Formula & Symmetry & System & Method & Remark & Result \\
\hline
tetragonal GeO$_{2}$ & - & Ta interstitial defect, in the most stable geometry along its diffusion pathway & DFT-PBEsol & a rival form or path lies close; not checked against measurements & lowest eigenvalue of the elastic dipole tensor in charge state +3, with the Fermi level at the VBM (positive for lattice expansion) 37.9 eV; middle of the three eigenvalues of the elastic dipole P, charge state q = +3, Fermi level pinned at the VBM, P > 0 for expansion 49.2 eV; P$_{1}$ in the +3 charge state for E$_{F}$ = E$_{v}$ (elastic dipole principal values ordered P$_{1}$ ≥ P$_{2}$ ≥ P$_{3}$, positive for dilatation of the crystal) 52.4 eV \\
theta-Al$_{2}$O$_{3}$ & - & substitutional Si on the Al site next to substitutional Si on the Al site, most stable geometry for each charge state & hybrid DFT (HSE06) & not checked against measurements & Ω$_{rel}$ for q = -2 with E$_{F}$ at the valence-band maximum 15.6 Å^3; ΔV$_{rel}$ (q = -2, E$_{F}$ = E$_{C}$) 1.1 Å^3; sensitivity of the defect formation energy to biaxial tensile strain in the (001) plane, charge state -2, electron chemical potential at the VBM -175 meV/%; rate of change of formation energy with axial tensile strain, stress applied along [100] only, charge -2, electron chemical potential at the valence band maximum -67 meV/% \\
interstitial metal atom, W, in organosilicate low-k dielectric (SiCOH) with [CH3]/[Si] = 2/3 & - & net charge +2, mean of per-cell minimum-energy sites & DFT (r2SCAN) & this method missed its lab check; the glass is a bond-switching model & distance from W to its nearest neighbor 1.67 angstrom \\
amorphous In-Zn oxide (In:Zn = 2:1) & - & In atom (bonded to 6 O at 2.13 to 2.27 Å), defect-free, quenched sample 6 & DFT (r2SCAN) & such values missed their lab check, which had only other elements; a learned potential made the glass & ¹¹⁵In nuclear quadrupole coupling constant (C_Q) 123 MHz; electric-field-gradient (EFG) asymmetry η 0.65 \\
single Cr adatom at a close-packed step of Ir(100) & - & - & transition-state theory on PBEsol with r²SCAN+rVV10's prefactor & the same calculation in r2SCAN+rVV10 missed its lab check on barriers & rate constant k(25 °C) per path for terrace hops 0.0043 s⁻¹; rate constant k(100 °C) per path for terrace hops 4.4 s⁻¹; rate constant k(250 °C) per path for terrace hops 12000 s⁻¹; rate constant k(400 °C) per path for terrace hops 980000 s⁻¹ \\
Ga dangling bond with two As and one O back-bond near the Al$_{2}$O$_{3}$/cation-terminated In$_{0.5}$Ga$_{0.5}$As(001) interface & - & 0.5 Å into the In0.5Ga0.5As from interface 1, the upper cation-terminated (001) face of In0.5Ga0.5As against Al2O3, total charge 0, reaction: among the atoms of Ga• + HCl, a step that breaks As-In, In-O, O-Al and Cl-H and forms In-O, In-Cl, Ga-H and Al-O & r²SCAN+rVV10 & one path at one site in one model; a more direct path may be much lower; an end point may not be fully relaxed; not checked against measurements & reverse barrier 0.51 eV \\
4H-CSi & - & substitutional As on the Si site next to substitutional Cl on the C site, Si_h–C_k site pair, total magnetization 1 μ_B (q = +3) and 0 μ_B (q = +2) & HSE06 + one-dimensional multiphonon theory & the pair isn't bound at some charges; the repulsion is overstated; such values missed their lab check badly, and real capture can be far faster & direct NMP hole capture cross section, 300 K, charge state +2 7.4e-22 cm²; direct NMP hole capture cross section, 150 K, charge state +2 2.2e-23 cm²; direct NMP hole capture cross section, 450 K, charge state +2 4.2e-21 cm²; nonradiative hole capture coefficient at 300 K, direct multiphonon emission, for a centre initially in charge state +2 6.8e-15 cm³/s; E$_{a}$ of the hole-capture cross-section σ$_{p}$(T) around 300 K (initial charge state q = +2) 0.12 eV \\
SiO2 on the polar faces of 4H-SiC & - & C atom (bonded to 1 B at 1.66 Å and 3 Si at 1.88 to 1.98 Å; bonded to the added B; 1.3 Å into the 4H-SiC from the interface at the Si face (0001) of 4H-SiC) at a Si dangling bond (backed by three C) with B in place of the Si (charge 0; 1.2 Å into the 4H-SiC from the interface at the Si face (0001) of 4H-SiC) in a stack & PBEsol ΔSCF on HSE06 geometries & atoms' shifts narrowly missed their lab check; one small model of the interface & C 1s core-level shift (CLS) referenced to the same atom in the defect-free cell 0.29 eV; contribution of initial-state effects to the carbon 1s XPS shift compared with the same atom without the defect 0.36 eV; final-state relaxation contribution to the C 1s BE shift vs. the same atom with no defect -0.07 eV \\
a single Rh adatom on monolayer h-BN & - & - & r²SCAN+rVV10 & - & shortest distance to an N atom at the transition state of the lowest-barrier hop 2.11 angstrom; transition-state height above the clean surface's topmost atom, for the lowest-barrier hop 2.06 angstrom; atoms-in-molecules (AIM) charge at the saddle point of the minimum-barrier hop 0.11 e; magnitude of the adatom's Hirshfeld spin moment at the transition state of the lowest-barrier hop 0.95 Bohr magnetons \\
N$_{3}$Ta$_{4}$ & I4/mmm & Cd interstitial defect, rock-salt (B1) derivative with ordered vacancies & DFT (r2SCAN) & not checked against measurements; the ideal crystal is unstable in this method & solution energy of Cd relative to bulk Cd 8.42 eV \\
amorphous Ga-Zn oxide (Ga:Zn = 2:1) & - & Ga atom (bonded to 4 O; 2.62 Å from the defect) at interstitial H (charge -1; as a hydroxyl; nearest metals Ga at 2.5 Å, Ga at 2.5 Å, Ga at 2.6 Å, Ga at 3.0 Å and Ga at 3.1 Å) & LAK on r²SCAN geometries & such values missed their lab check; a learned potential made the glass; metals trap two of the electrons; includes a lasting rearrangement of the glass & ⁷¹Ga QCC (C_Q) 13.3 MHz \\
bare monoclinic ZrO$_{2}$(-111) substrate & - & ordered monolayer of the carboxylic acid C7H5F9O2 (R-COOH → RCOO* + H*, R = 1H,1H,2H,2H-perfluorohexyl, H* on a surface anion), grafting density 3.38 molecules/nm², 3 per simulation cell & rev-vdW-DF2 & this kind of calculation missed its lab check; such tilts were far too large & mean θ$_{tilt}$ (tail axis to surface normal) 37.7 degrees \\
wurtzite-structure GaN containing 12.5 at.% lithium and 12.5 at.% tantalum relative to total cations & - & 0 GPa, Ga$_{36}$Li$_{6}$Ta$_{6}$N$_{48}$ quasirandom supercell, single configuration & HSE06 on r²SCAN+rVV10 geometries & this method missed its lab check & calculated band-gap energy (counting any defect levels) 1.46 eV \\
vitreous SrTiO$_{3}$ & - & reaction Sr-O + NH3 → Sr-NH2 + H-O of one molecule with one Sr-O bond, at one 2.79 Å bond picked as typical, with the attacked Sr bonded to 8 O, and the leaving O to 3 Ti and 2 Sr at angles of 75°, 83°, 88° and 161° to the bond, at the transition state & r²SCAN+rVV10 & a learned potential made the glass; other bonds change too; the attacked bond doesn't fully break & q$_{Bader}$(attacked Sr) 1.61 e; q$_{Bader}$(leaving O) -1.35 e; Bader charge on the N atom of the molecule -1.59 e; transferred-H Bader charge 0.56 e \\
indium gallium oxide (amorphous, 1 In per 1 Ga) & - & O atom (bonded to 1 In and 2 Ga; 2.65 Å from the defect) at an O vacancy holding one H (charge -1; as H on metal; the missing O was bonded to 3 In and 1 Ga; nearest metals In at 1.6 Å, Ga at 1.7 Å, In at 2.4 Å, In at 2.4 Å and Ga at 3.6 Å) & HSE06 on r²SCAN geometries & such values missed their lab check; a learned potential made the glass; metals trap two of the electrons, and in HSE06 such forms are almost never as stable as charge +1 & ¹⁷O C_Q 5.21 MHz \\
bare anatase TiO2(101) & - & surface Ti atom (bonded to 5 O, and to S of the adsorbate; 0.7 Å below the adsorbate-free surface's top heavy atom) beside intact adsorbed H2S, coverage 0.86 per nm² & r²SCAN ΔSCF on r²SCAN+rVV10 geometries & its lab check passed, but had no case like this; its calibration, in a metal, may not carry over; less sure for a transition metal in a compound & Ti 2p3/2 BE (vs. E$_{vac}$ of the adsorbate-free surface, one-point calibration to experiment) 463.33 eV \\
monoclinic HfO2 & P21/c & S on O's site next to Si on Hf's site, charge +1, spin 1/2, on the O site with 4 Hf at a mean 2.20 Å, about C1 symmetry, nucleus: S with 1 Si at 2.18 Å, 1 O at 2.35 Å and 3 Hf at 2.57 to 2.76 Å, part of the defect and with the most spin & r²SCAN on HSE06 geometries & this charge is never the stable one & net spin within the atom's Voronoi cell 0.472 electrons \\
reaction 1/2 [Cu(Me-amd)]2(g) + [Al(CH3)2Cl]2(g) → Cu(s) + Al(Me-amd)Cl2(g) + Al(CH3)3(g) + CH3(g) & - & Me-amd: N,N'-dimethylacetamidinate & RPBE//rev-vdW-DF2 & this method missed its lab check, putting depositions too far uphill & ZPE-uncorrected reaction energy (electronic energies only) 0.90 eV; reaction free energy at 200 °C with each gas at 1 bar -0.51 eV; reaction free energy at 300 °C with each gas at 1 bar -0.78 eV; reaction free energy at 400 °C with each gas at 1 bar -1.04 eV \\
NiI$_{2}$* → NiI* + I* on the Al-terminated NiAl(100) surface & - & - & r²SCAN+rVV10//rev-vdW-DF2 & this method puts whole depositions too far uphill & reaction energy at infinite separation of the adsorbed species -0.12 eV \\
GeTe & R3m & polar rhombohedral structure, in compression along [10-10], other stresses relaxed & DFT (r2SCAN) & past the first instability in r2SCAN & strain energy at 24% compressive strain 276.2 meV atom⁻¹ \\
amorphous In-Zn oxide (In:Zn = 5:1) & - & In atom (bonded to 6 O; 3.29 Å from the defect) at interstitial H (charge -1; as H on metal; nearest metals In at 1.9 Å, In at 2.0 Å, In at 2.8 Å, Zn at 3.0 Å and In at 3.2 Å) & HSE06 on r²SCAN geometries & such values missed their lab check, which had only other elements; a learned potential made the glass; usually not the lowest form at this charge; includes a lasting rearrangement of the glass & ¹¹⁵In nuclear quadrupole coupling constant (C_Q) -142 MHz \\
Ta & Im-3m & Rh diffusion via vacancies, substitutional on the Ta site, paired with V_Ta & DFT (r2SCAN) & - & Bader charge on Rh at the saddle point -1.21 e; Rh magnetic moment at the saddle point 0 Bohr magnetons; relaxation volume at the saddle point -11.2 Å^3; minimum Rh-Ta distance at the transition state 2.72 angstrom \\
single I-for-Ti substitution 3.1 Å under the mixed Si–Ti termination of TiSi(210) & - & setting with a > c > b, off-site relaxation of I & RPBE on rescaled rev-vdW-DF2 geometries & the same calculation in rev-vdW-DF2 missed its lab check on pure metals; metastable, as a structure with a displaced host atom lies lower & substitution energy of I for Ti (I referenced to gas-phase HI minus ½ H$_{2}$, Ti to solid Ti) 5.71 eV; seg. energy (ref. like site at depth 5.1 Å, negative favors this site) -1.03 eV \\
Pt_Si–H complex near the SiO$_{2}$/Si(001) interface (model 3) & - & depth in Si = 3.4 Å, relative to interface 1 & TASK & one site in one model; the passivant doesn't stay bonded at the defect; not checked against measurements & Fermi energy relative to the Si VBM at which charge states +1 and 0 are equally stable 0.06 eV; Fermi energy relative to the Si VBM at which charge states 0 and -1 are equally stable 0.35 eV \\
zincite (OZn) & - & substitutional Na on the Zn site next to substitutional Si on the Zn site, most stable geometry for each charge state & DD-r²SCAN & not checked against measurements & lowest eigenvalue of the elastic dipole tensor in charge state +1, with the Fermi level at the VBM (positive for lattice expansion) 0.9 eV; middle of the three eigenvalues of the elastic dipole P, charge state q = +1, Fermi level pinned at the VBM, P > 0 for expansion 2.7 eV; P$_{1}$ in the +1 charge state for E$_{F}$ = E$_{v}$ (elastic dipole principal values ordered P$_{1}$ ≥ P$_{2}$ ≥ P$_{3}$, positive for dilatation of the crystal) 5.0 eV \\
rearranged form of amorphous SiO2 with free OH, after adsorbing 5.5 HF per nm² & - & removal of one surface atom as SiF4(g), 1.45 nm² cell & RPBE//r²SCAN+rVV10 & not checked against measurements; a rebuilt layer, which a real surface needn't reach; an upper bound; one patch of a glass that a learned potential made & E$_{rem}$, lowest value among the sites found, any ligands sourced from the surface 0.51 eV \\
zinc-blende GaP & - & substitutional O on the P site next to a H interstitial defect, charge +1, spin 1/2, about Cs symmetry, nucleus: Ga with 4 P at 2.36 Å, 3.74 Å from the atom with the most spin & hybrid DFT (HSE06) & this charge is never the stable one; the isotropic part lacks core polarization & smallest-magnitude principal value of the ⁶⁹Ga hyperfine tensor 73.2 MHz; intermediate-magnitude principal value of the ⁶⁹Ga hyperfine tensor 74.7 MHz; largest-magnitude principal value of the ⁶⁹Ga hyperfine tensor 88.7 MHz \\
amorphous InGaZnO_x (In/Ga/Zn molar ratio 1/1/4) & - & O atom (bonded to 1 In, 1 Ga and 1 Zn at 1.82 to 2.10 Å), non-defective cell, melt-quench realization 6 & HSE06 on r²SCAN geometries & such values missed their lab check; a learned potential made the glass & ¹⁷O C_Q 5.88 MHz \\
wurtzite Al$_{0.75}$Sc$_{0.25}$N with zirconium substituted on 6.25% of cation sites and a compensating cation-vacancy concentration of 2.08% of cation sites & - & Al$_{32}$Sc$_{12}$Zr$_{3}$N$_{48}$ SQS (one configuration), (0001) film strained biaxially by +1%, homogeneous +P to -P or reverse switching through the layered hexagonal structure & HSE06 on r²SCAN+rVV10 geometries & - & calculated band-gap energy (at the transition state) 2.68 eV \\
rock-salt TaC & Fm-3m & Zn on Ta's site & RPBE & not checked against measurements & triply degenerate eigenvalue of the elastic dipole tensor (> 0 for dilatation of the crystal) -0.2 eV \\
rock-salt MgO & - & substitutional Pt on the Mg site, charge +1, spin 1/2, about D4h symmetry, nucleus: Mg with 6 O at 2.07 to 2.18 Å, 4.24 Å from the atom with the most spin, mean of 4 alike & PBEsol on HSE06 geometries & - & ²⁵Mg quadrupolar coupling constant C$_{Q}$ 4.36 MHz; net spin within the atom's Voronoi cell 0.001 electrons \\
an Al vacancy near the interface of SiO2 on the polar faces of Al0.25Ga0.75N & - & 3.1 Å into the Al0.25Ga0.75N from interface 1, the metal face, (0001), of Al0.25Ga0.75N against SiO2, at a site bonded to 4 N, Fermi level at the VBM of Al0.25Ga0.75N, against fcc Al & DFT (r2SCAN) & one site in one model; the defect moves or rebonds away from this site; not checked against measurements & formation energy (q = +2) 8.72 eV \\